Computed values

We ran harmonic transition-state theory on RPBE//rev-vdW-DF2 on cleavage of adsorbed cyclo[CH(SiI)CHCHCHCH] into adsorbed cyclopentadienyl and adsorbed SiI on the mixed Co/Si-terminated CoSi2(110) surface and found that its log10 of the forward rate constant in s⁻¹ (200 °C) is 8.4, its log10 of the forward rate constant in s⁻¹ (300 °C) is 9.4, its log10 of the forward rate constant in s⁻¹ (400 °C) is 10.1 and its log10 of the backward rate constant in s⁻¹ (300 °C, per site at unit coverages) is 3.6. When the decomposition of surface-bound HCOOH to surface-bound COOH and H on Ru(0001) with 5.9 coadsorbed Cl atoms per nm² (1.02 nm² cell) is calculated with harmonic transition-state theory on rev-vdW-DF2 (remark: this method missed its lab check on clean surfaces' barriers), the log10 of the forward rate constant in s⁻¹ (200 °C) is 4.9, the log10 of the forward rate constant in s⁻¹ (300 °C) is 6.2, the log10 of the forward rate constant in s⁻¹ (400 °C) is 7.1 and the log10 of the backward rate constant in s⁻¹ (300 °C, per site at unit coverages) is 3.5.